Computed values

Compound, Case, Theory, Remark, "log10 of the site-normalised net rate (s⁻¹) at 150 °C, parallel reactions not considered", "log10 of the site-normalised net rate (s⁻¹) at 250 °C, parallel reactions not considered", "log10 of the site-normalised net rate (s⁻¹) at 350 °C, parallel reactions not considered"
amorphous SiO2 with 4.1 OH per nm², "reaction O-H* + Hf(NMe2)4 → O-Hf(NMe2)3* + HNMe2 (Hf(NMe2)4 = tetrakis(dimethylamido)hafnium) at a full inhibitor layer of methanesulfonic acid (bound by MeSO3H + OH* → CH3SO3* + H2O; 3.4 per nm²), 1.45 nm² cell, gas at 10 Pa", transition-state theory on optB88-vdW//r2SCAN+rVV10, "not checked against measurements; from a constrained structure, not a true saddle; one patch of a glass that a learned potential made; the slab has a lower form; with estimated vibrations", -13.3, -11.8, -10.7